DFT results

When one F atom filling a monovacancy 3.7 Å beneath the Rh(100) surface is calculated with rev-vdW-DF2 (remark: this method missed its lab check on pure metals), the substitution energy (F taken from gaseous HF minus ½ H2, Rh returned to solid Rh) is 3.66 eV.

We ran r2SCAN+rVV10 on rescaled rev-vdW-DF2 geometries on one Sc atom filling a monovacancy 4.4 Å beneath the Ir(111) surface (remark: the same calculation in rev-vdW-DF2 missed its lab check on pure metals) and found that its substitution energy (Sc taken from solid Sc, Ir returned to solid Ir) is -2.24 eV.

When Cl in place of one Si atom 3.8 Å below the Co/Si-terminated CoSi2(110) surface is calculated with r2SCAN+rVV10 on rescaled rev-vdW-DF2 geometries (remark: the same calculation in rev-vdW-DF2 missed its lab check on pure metals), the substitution energy (Cl taken from gaseous HCl minus ½ H2, Si returned to solid Si) is 3.53 eV.

When one Ga atom replacing one Si atom 0.5 Å under the Si-terminated (112) face of MoSi$_2$ in its tetragonal form is calculated with BEEF-vdW on rescaled rev-vdW-DF2 geometries (remark: the same calculation in rev-vdW-DF2 missed its lab check on pure metals), the substitution energy (Ga taken from gaseous GaH3 minus 3/2 H2, Si returned to solid Si) is -1.35 eV and the segregation energy (from the like site 4.4 Å deep, negative if this site is favored) is -0.69 eV.

When one Ti atom filling a monovacancy 0.7 Å beneath the Ru(10$\bar{1}$0) surface is calculated with RPBE on rescaled rev-vdW-DF2 geometries (remark: the same calculation in rev-vdW-DF2 missed its lab check on pure metals), the substitution energy (Ti taken from solid Ti, Ru returned to solid Ru) is -1.47 eV and the segregation energy (from the like site 4.6 Å deep, negative if this site is favored) is -0.43 eV.

We ran r2SCAN+rVV10 on rescaled rev-vdW-DF2 geometries on Pd(100) with one top-layer Pd atom replaced by Al (remark: the same calculation in rev-vdW-DF2 missed its lab check on pure metals) and found that its substitution energy (Al taken from solid Al, Pd returned to solid Pd) is -2.52 eV and its segregation energy (from the like site 3.9 Å deep, negative if this site is favored) is 0.38 eV.

When Ta substituting for one Si atom at a depth of 3.2 Å in Si-terminated Mo$_3$Si(110) is calculated with rev-vdW-DF2 (remark: this method missed its lab check on pure metals), the substitution energy (Ta taken from solid Ta, Si returned to solid Si) is 1.68 eV.

When the MnP-type RhSi(011) slab in which one Rh atom 0.5 Å below the Si-terminated surface is replaced by P (axes b < a < c, P relaxes off the site) is calculated with rev-vdW-DF2 (remark: this method missed its lab check on pure metals), the substitution energy (P taken from gaseous PH3 minus 3/2 H2, Rh returned to solid Rh) is 1.19 eV.

We ran RPBE on rescaled rev-vdW-DF2 geometries on one N atom filling a monovacancy 4.4 Å beneath the W(110) surface (N relaxes off the site) (remark: the same calculation in rev-vdW-DF2 missed its lab check on pure metals) and found that its substitution energy (N taken from gaseous NH3 minus 3/2 H2, W returned to solid W) is 3.31 eV.

When Cu on Ta's site in amorphous Ta4N5 (mean over sites) is calculated with PBEsol on r2SCAN geometries (remark: not checked against measurements; a learned potential made the glass), the substitution energy (against bulk Cu and bulk Ta) is 2.24 eV.

When Ga in place of one Al atom in the top plane of the Al/Ru-terminated RuAl(110) surface is calculated with BEEF-vdW on rescaled rev-vdW-DF2 geometries (remark: the same calculation in rev-vdW-DF2 missed its lab check on pure metals), the substitution energy (Ga taken from gaseous GaH3 minus 3/2 H2, Al returned to solid Al) is -1.11 eV and the segregation energy (from the like site 4.2 Å deep, negative if this site is favored) is -0.50 eV.

We ran rev-vdW-DF2 on F substituting for one Si atom at a depth of 3.1 Å in Si-terminated PtSi(011) (axes b < a < c) (remark: this method missed its lab check on pure metals) and found that its substitution energy (F taken from gaseous HF minus ½ H2, Si returned to solid Si) is 2.42 eV and its segregation energy (from the like site 5.1 Å deep, negative if this site is favored) is 0.01 eV.

When the CsCl-type RuSi(110) slab with one Sb-for-Ru substitution 0.2 Å below its Ru/Si-terminated surface (Sb relaxes off the site) is calculated with r2SCAN+rVV10 on rescaled rev-vdW-DF2 geometries (remark: the same calculation in rev-vdW-DF2 missed its lab check on pure metals; metastable, as the impurity lies lower away from the site), the substitution energy (Sb taken from gaseous SbH3 minus 3/2 H2, Ru returned to solid Ru) is 0.05 eV and the segregation energy (from the like site 4.2 Å deep, negative if this site is favored) is -4.79 eV.

When Si in place of one Al atom 4.1 Å below the Al/Co-terminated CoAl(110) surface is calculated with BEEF-vdW on rescaled rev-vdW-DF2 geometries (remark: the same calculation in rev-vdW-DF2 missed its lab check on pure metals), the substitution energy (Si taken from solid Si, Al returned to solid Al) is -0.02 eV.

We ran RPBE on r2SCAN geometries on W on Ti's site in amorphous Ti38B25N37 (mean over sites) (remark: not checked against measurements; a learned potential made the glass) and found that its substitution energy (against bulk W and bulk Ti) is 2.33 eV.

We ran rev-vdW-DF2 on Al/Rh-terminated RhAl(110) with one Rh atom 4.3 Å below the surface replaced by Pt (remark: this method missed its lab check on pure metals) and found that its substitution energy (Pt taken from solid Pt, Rh returned to solid Rh) is 0.28 eV.

We ran RPBE on r2SCAN geometries on an Al atom occupying an W site in amorphous W$_2$C (mean over sites) (remark: not checked against measurements; a learned potential made the glass) and found that its substitution energy (against bulk Al and bulk W) is -0.02 eV.

When one Ru atom filling a monovacancy 0.7 Å beneath the Mo(111) surface is calculated with BEEF-vdW on rescaled rev-vdW-DF2 geometries (remark: the same calculation in rev-vdW-DF2 missed its lab check on pure metals), the substitution energy (Ru taken from solid Ru, Mo returned to solid Mo) is 0.06 eV and the segregation energy (from the like site 5.2 Å deep, negative if this site is favored) is -0.48 eV.

We ran RPBE on rescaled rev-vdW-DF2 geometries on C in place of one Si atom 5.4 Å below the Si-terminated C49-TiSi2(021) surface (axes a < c < b) (remark: the same calculation in rev-vdW-DF2 missed its lab check on pure metals; the real surface would probably be partly covered by its own adatoms) and found that its substitution energy (C taken from gaseous CH4 minus 2 H2, Si returned to solid Si) is 3.28 eV.

When an Ta atom occupying an Ru site in amorphous Ru$_{50}$Ta$_{50}$ (mean over sites) is calculated with RPBE on r2SCAN geometries (remark: not checked against measurements; a learned potential made the glass; only 2 sites gave a value), the substitution energy (against bulk Ta and bulk Ru) is 0.43 eV.

We ran BEEF-vdW on rescaled rev-vdW-DF2 geometries on Co/Si-terminated CoSi(100) with one Si atom 3.0 Å below the surface replaced by Ag (remark: the same calculation in rev-vdW-DF2 missed its lab check on pure metals; the clean slab may be magnetic) and found that its substitution energy (Ag taken from solid Ag, Si returned to solid Si) is 3.22 eV.

When H substituting for one Al atom at a depth of 5.3 Å in Al-terminated Al$_3$Ta(110) (H sits at the side of the vacancy, whose formation is included) is calculated with RPBE on rescaled rev-vdW-DF2 geometries (remark: the same calculation in rev-vdW-DF2 missed its lab check on pure metals), the substitution energy (H taken from gaseous ½ H2, Al returned to solid Al) is 2.36 eV.

We ran rev-vdW-DF2 on F in place of one N atom 4.8 Å below the N-terminated ε-TaN(10-11) surface (remark: this method missed its lab check on pure metals) and found that its substitution energy (F taken from gaseous HF minus ½ H2, N returned to gaseous NH3 minus 3/2 H2) is 3.69 eV.

We ran PBEsol on r2SCAN geometries on an Rh atom occupying an W site in amorphous W$_2$C (mean over sites) (remark: not checked against measurements; a learned potential made the glass) and found that its substitution energy (against bulk Rh and bulk W) is 0.04 eV.

When carbon substituting for a single silicon atom 0.6 Å beneath the nickel-terminated (100) surface of delta-Ni$_2$Si (axes b < a < c) is calculated with BEEF-vdW on rescaled rev-vdW-DF2 geometries (remark: the same calculation in rev-vdW-DF2 missed its lab check on pure metals; the clean slab may be magnetic), the substitution energy (C taken from gaseous CH4 minus 2 H2, Si returned to solid Si) is 3.77 eV.

We ran RPBE on rescaled rev-vdW-DF2 geometries on substitutional F at the Ni site 3.8 Å below the Si-terminated NiSi$_2$(111) surface (F relaxes off the site) (remark: the same calculation in rev-vdW-DF2 missed its lab check on pure metals) and found that its substitution energy (F taken from gaseous HF minus ½ H2, Ni returned to ferromagnetic solid Ni) is 3.51 eV.

When N substituting for one Al atom at a depth of 4.7 Å in Al-terminated θ-CuAl$_2$(001) (N relaxes off the site) is calculated with r2SCAN+rVV10 on rescaled rev-vdW-DF2 geometries (remark: the same calculation in rev-vdW-DF2 missed its lab check on pure metals; metastable, as a structure with a displaced host atom lies lower), the substitution energy (N taken from gaseous NH3 minus 3/2 H2, Al returned to solid Al) is 1.05 eV.

When Ru on Ti's site in amorphous Ti35Al15N50 (mean over sites) is calculated with PBEsol on r2SCAN geometries (remark: not checked against measurements; a learned potential made the glass), the substitution energy (against bulk Ru and bulk Ti) is 3.20 eV.

When one F atom filling a monovacancy 2.1 Å beneath the Cu(111) surface is calculated with rev-vdW-DF2 (remark: this method missed its lab check on pure metals), the substitution energy (F taken from gaseous HF minus ½ H2, Cu returned to solid Cu) is 1.69 eV and the segregation energy (from the like site 4.1 Å deep, negative if this site is favored) is -0.11 eV.

We ran RPBE on rescaled rev-vdW-DF2 geometries on substitutional Br at a top-layer Si site of Ni/Si-terminated NiSi(111) (axes b < a < c) (remark: the same calculation in rev-vdW-DF2 missed its lab check on pure metals; metastable, as the impurity lies lower away from the site) and found that its substitution energy (Br taken from gaseous HBr minus ½ H2, Si returned to solid Si) is 0.35 eV and its segregation energy (from the like site 4.9 Å deep, negative if this site is favored) is -3.27 eV.

We ran r2SCAN+rVV10 on rescaled rev-vdW-DF2 geometries on one Si atom filling a monovacancy 4.7 Å beneath the Al(111) surface (remark: the same calculation in rev-vdW-DF2 missed its lab check on pure metals) and found that its substitution energy (Si taken from solid Si, Al returned to solid Al) is 0.55 eV.

We ran BEEF-vdW on rescaled rev-vdW-DF2 geometries on Ta(110) with one top-layer Ta atom replaced by Br (Br relaxes off the site) (remark: the same calculation in rev-vdW-DF2 missed its lab check on pure metals) and found that its substitution energy (Br taken from gaseous HBr minus ½ H2, Ta returned to solid Ta) is -1.32 eV and its segregation energy (from the like site 4.6 Å deep, negative if this site is favored) is -3.92 eV.